DFT results

Formula; Space group; Theory; Remark; Nb3B2–Ta3B2 mixing energy (P4/mbm endmembers as reference) [meV per atom]
Ta2NbB2; P4/mbm; WC; doubtful: it includes the strain energy of another functional's geometry; 3.333
Ta5NbB4; P4/m; DFT-PBEsol; doubtful: it includes the strain energy of another functional's geometry; 0.836